Computed values

Formula; Symmetry; Case; Functional; Remark; Result
amorphous SiO2 surface with OSiMe3 and OH coverages of 2.1 and 2.1 nm⁻², respectively; -; etch step (*O)3Si(OH) + HF(g) + H2O(g) → (*O)2SiF(OH) + *OH + H2O(g) (HF breaking the Si-O back bond, with H2O as the proton's relay), at the silicon atom originally bound to oxygen at 1.60, 1.61, 1.62 and 1.65 Å, with the 1.61 Å bond being cleaved, 1.45 nm² slab model; HSE06-D3(BJ)//r²SCAN+rVV10 with a CCSD(T) cluster correction; "not checked against measurements; one patch of a glass that a learned potential made; one site of one small amorphous model"; "co-adsorption energy of both molecules before reaction (negative if bound) -0.99 eV; reaction energy (from the separated reactants to the separated products) 0.87 eV"
O vacancy near the interface of SiO2 on strain-relaxed Si0.5Ge0.5(001); -; 0.1 Å into the Si0.5Ge0.5 from interface 1, total charge 0, reaction: Si-Si + H2 → Si-H + H-Si; r²SCAN+rVV10; "one path at one site in one model; the reactants have a lower arrangement; not checked against measurements"; "forward barrier 1.45 eV; reaction energy (final less initial state) -0.26 eV"
(-111)-oriented monoclinic ZrO2 after surface hydroxylation (4.5 × 10¹⁴ OH/cm² in bridging sites); -; C atom (bonded to 3 H and C) of intact adsorbed MeCHO, surface coverage 0.75 nm⁻²; PBEsol ΔSCF on r²SCAN+rVV10 geometries; "not checked against measurements; a bond of the surface opens"; core-level C 1s binding-energy shift (relative to C bonded to 3 H and C in gaseous MeCHO) -1.58 eV
tetragonal (P42/nmc) Hf0.5Zr0.5O2 co-doped with Gd on 12.5% and Si on 6.25% of the cation sites, with compensating vacancies on 3.12% of the O sites; -; σ = 0, single SQS configuration, Hf13Zr13Gd4Si2O62; r²SCAN+rVV10; "not checked against measurements; the tetragonal cell is distorted, and is tetragonal only on average"; mean optical permittivity 4.71
H abstraction from N2H4* to give NH2NH* and H* on Mo(321) bearing 1.2 PhEt per nm²; -; 1.67 nm² cell, PhEt: ethylbenzene; harmonic transition-state theory on optB88-vdW//rev-vdW-DF2; "the same calculation in rev-vdW-DF2 missed its lab check on clean surfaces' barriers; any barrier to entering the layer is left out"; log10 of the reaction probability per collision from the gas (300 °C, if the layer doesn't block it) 0.0
aluminum on the indium site with added fluorine near the interface of a-HfO2 on a-In2O3; -; 0.3 Å from interface 1 on the amorphous In2O3 side; TASK; "one site in one model; shallow levels aren't counted; the passivant doesn't stay bonded at the defect; its depth differs with its charge"; "stable charge with the Fermi level at the VBM of amorphous In2O3 0.00 e; stable charge with the Fermi level at the CBM of amorphous In2O3 -1 e"
a 6-layer stack of WSe2 in AbA BcB CaC AbA CaC AbA stacking; -; sites lettered from the bottom, anions in capitals; optB86b-vdW; "not checked against measurements; sensitive to the choice of valence shells"; "spacing between the facing atomic planes of layers 1 and 2 (from the bottom) 3.197 Å; spacing between the facing atomic planes of layers 2 and 3 (from the bottom) 3.198 Å; spacing between the facing atomic planes of layers 3 and 4 (from the bottom) 3.198 Å; spacing between the facing atomic planes of layers 4 and 5 (from the bottom) 3.198 Å; spacing between the facing atomic planes of layers 5 and 6 (from the bottom) 3.198 Å"
aqueous oxidation of the Si-As bond of SiH2(OH)-AsH2 (a cluster model of arsenic-doped silicon) by H2O2 with HF; -; 3 further explicit waters, etchant at 1 mol/L, its parts already together, a second alternative to the lowest path found, multistep oxidation; LC-ωPBE-D3(BJ)/SMD//B3LYP-D4; this method missed its lab check; Gibbs energy barrier at 25 °C (largest rise from the reactants or any minimum reached first) 135.6 kJ/mol
aqueous cleavage of the Si-O bond of Si(OH)F2-OH by two HF; -; with 3 extra water molecules treated explicitly, 1 mol L⁻¹ preassembled etchant, via an associative pathway; ωB97M-V/SMD//B3LYP-D4; "this method missed its lab check; in ωB97M-V/SMD it lies below a neighboring minimum, so is no barrier from that side"; Gibbs energy of the second transition state relative to the separated reactants (H transfer, 25 °C) 7.4 kJ/mol
bare Co(0001); -; "C atom (bonded to H and 2 C, and to 2 Co of the surface; one of 2 alike) of intact adsorbed (benzene)(1,3-cyclohexadiene)ruthenium, coverage 1.19 per nm²"; r²SCAN ΔSCF on r²SCAN+rVV10 geometries; "not checked against measurements; partly dissociated, with a bond stretched by over 18%"; "core-level C 1s binding-energy shift (relative to C bonded to H, 2 C and Ru in gaseous Ru(C6H6)(chd), C-C 1.42 to 1.43 Å, C-Ru 2.13 Å, after adding the adsorbate-free surface's work function) -0.68 eV; initial-state part of the C 1s shift (relative to C bonded to H, 2 C and Ru in gaseous Ru(C6H6)(chd), C-C 1.42 to 1.43 Å, C-Ru 2.13 Å, after adding the adsorbate-free surface's work function) 2.04 eV; final-state (screening) part of the C 1s shift (relative to C bonded to H, 2 C and Ru in gaseous Ru(C6H6)(chd), C-C 1.42 to 1.43 Å, C-Ru 2.13 Å, after adding the adsorbate-free surface's work function) -2.72 eV"
reaction of Hf(OH)3(NHHf(OH)3) with H2O2 in water to yield Hf(OH)3(OOH) and Hf(OH)3(NH2); -; in pure water, 1 M undissociated molecules, continuum solvation only; DLPNO-CCSD(T)/CBS//B3LYP-D4 plus ωB97M-V/SMD solvation; checked against only a few measurements; Gibbs energy of reaction at 25 °C -66.3 kJ/mol
w-AlN; -; pair made of a substitutional zinc impurity at the aluminum site and the nitrogen vacancy (Zn_{Al}–V_{N}), spin state with total moment 0 μB for defect charge 0 and 1 μB for defect charge -1; HSE06; such barriers missed their lab check, and real ones can be far lower; "classical capture barrier from the configuration-coordinate curves (electron capture at charge 0) 0.00 eV; Marcus capture barrier (electron capture at charge 0) 0.01 eV"
the reaction Hf(NH3)Cl* → Hf(NH3)* + Cl* on Hf/N-terminated HfN(100); -; -; harmonic transition-state theory on rev-vdW-DF2; "this method missed its lab check on barriers; a lower minimum than the products' lies just after the saddle"; log10 of the backward rate constant in s⁻¹ (300 °C, per site at unit coverages) 11.4
4H-SiC; -; pair made of a substitutional chlorine impurity at the carbon site and a substitutional vanadium impurity at the silicon site, 4H polytype, charge -1, spin 3/2, on the hexagonal site of C and the hexagonal site of Si, about Cs symmetry, nucleus: V with 3 C at 1.99 to 2.00 Å and 1 Cl at 2.34 Å, part of the defect and with the most spin; r²SCAN on HSE06 geometries; "transition-metal guests' couplings missed their lab check; the orbital term is left out, and may be large"; "isotropic ⁵¹V hyperfine coupling a 89.3 MHz; axial ⁵¹V hyperfine coupling b (A∥ = a + 2b) 38.3 MHz"
anatase-type TiO2 containing 1 oxygen vacancy and 2 Ti-site Y for every 24 formula units; -; lowest-energy arrangement found, relaxed stress-free, SG Pm, a ≤ b per the ideal anatase lattice, single domain at 0 K with strain fixed; LDA; "the same calculation in r2SCAN+rVV10 missed its lab check; a very soft mode makes the permittivity uncertain along one axis; functionals disagree over twofold along one direction"; "mean static permittivity 94.4; static permittivity along a 47.0; static permittivity along b 211; static permittivity along c 24.7"
interstitial H in a non-crystalline In-Sn-Zn mixed oxide (In:Sn:Zn = 4:1:1 by moles of metal); -; -; DD-PBE0; "a learned potential made the glass; not checked against measurements; leaves out levels buried in the valence band; some of its traps are shallow in r2SCAN, and may ionise in a larger cell"; standard deviation over sites of the filled Kohn-Sham defect level (charge -1, as a hydroxyl beside two trapped electrons) 0.47 eV
β-Ga2O3; C2/m; Ni on Ga's site, octahedral Ga site, charge +1, no free-carrier scattering, 1e20 defects/cm³; r²SCAN + T-matrix and Boltzmann transport; "this method missed its lab check on dopants that give free carriers; the defect's scattering is probably a little low; the change in the bonds probably reaches beyond the atoms calculated; the longest shear waves are probably too slow"; mean phonon-defect scattering rate from the force-constant change alone (1 THz) 0.13 ns⁻¹
amorphous InGaZnO_x (In/Ga/Zn molar ratio 1/1/2); -; "H atom (of a hydroxyl; nearest O at 1.016 and 1.56 Å; its O has Zn at 2.08 Å (which has 5 O), In at 2.10 Å (5 O), Zn at 2.22 Å (4 O)) at interstitial H (charge -1; as a hydroxyl; nearest metals Zn at 2.2 Å, In at 2.4 Å, Zn at 2.4 Å, Zn at 2.7 Å and Zn at 3.0 Å)"; HSE06 on r²SCAN geometries; "such values missed their lab check, which had only other elements; a learned potential made the glass; it may ionize in a larger cell; metals trap two of the electrons, and in HSE06 such forms are almost never as stable as charge +1"; "quadrupole coupling C_Q of ²H 0.161 MHz; field-gradient asymmetry η 0.19"
amorphous InZnO_x (In/Zn = 1/1); -; "O atom (of a hydroxyl; neighbours In at 2.08 Å (which has 5 O), In at 2.32 Å (6 O), In at 2.39 Å (6 O); H at 1.013 Å; 1.01 Å from the defect) at interstitial H (charge +1; as a hydroxyl; nearest metals Zn at 2.5 Å, In at 2.6 Å, In at 2.6 Å, In at 2.7 Å and In at 3.1 Å), spectrum broadened by 1 eV, photon energies calibrated using the experimental ZnO peak"; r²SCAN with a full core hole; "not checked against measurements; a learned potential made the glass; includes a lasting rearrangement of the glass"; "peak cross-section of the O K-edge absorption (1st of 3 peaks) 0.82 Mb; peak cross-section of the O K-edge absorption (2nd of 3 peaks) 1.15 Mb; peak cross-section of the O K-edge absorption (3rd of 3 peaks) 0.90 Mb"
Ru; #225; uniaxial tension along [100] superimposed on a constant hydrostatic pressure of 8 GPa, other stress components relaxed, stress and strain relative to the hydrostatic state; r²SCAN; past the first instability in r2SCAN; "stiffness of the softest long-wavelength acoustic wave (at 10% tensile strain) 127.5 GPa; stiffness of the softest long-wavelength acoustic wave (at 12.5% tensile strain) 120.0 GPa; stiffness of the softest long-wavelength acoustic wave (at 20% tensile strain) 48.8 GPa"
clean InAs(110); -; "Hf atom (in C6H18HfN3; bonded to 3 N, and to As of the surface) of the adsorbed product of the step Hf(NMe2)4 → Hf(NMe2)3* + NMe2*, surface coverage 0.64 nm⁻²"; PBEsol ΔSCF on r²SCAN+rVV10 geometries; "its lab check passed, but had no case like this; its calibration, in a metal, may not carry over; the product may have lower forms; less sure for a transition metal in a compound"; core-level Hf 4f7/2 binding energy (from the vacuum level of the adsorbate-free surface, calibrated to one measured line) 19.88 eV
clean (001) face of HfO2 in the monoclinic phase; -; In atom (bonded to 3 C, and to O of the surface) of intact adsorbed InMe3, surface coverage 0.95 nm⁻²; HSE06 ΔSCF on r²SCAN+rVV10 geometries; "its lab check passed, but had no case like this; the surface is metastable, as it has a lower form; its calibration, in a metal, may not carry over"; core-level In 3d5/2 binding energy (from the vacuum level of the adsorbate-free surface, calibrated to one measured line) 450.23 eV
rhombohedral perovskite LaAlO3; -; pair made of a substitutional hafnium impurity at the aluminum site and a hydrogen interstitial defect (Hf_{Al}–H_{i}), defect charge 0, C1 point symmetry; HSE06 at r²SCAN's lattice; -; bond length H-Hf (at the defect) 1.886 Å
GeSe2 in the amorphous state; -; one HCl molecule, most stable site in a single supercell, center 3.51 Å from the nearest unperturbed host atom, shortest guest–host distance d(H–Se) = 2.40 Å; PBE0-D3(BJ) on r²SCAN+rVV10 geometries; "not checked against measurements; a learned potential made the glass"; solution energy (from the free gas, negative if bound) -0.49 eV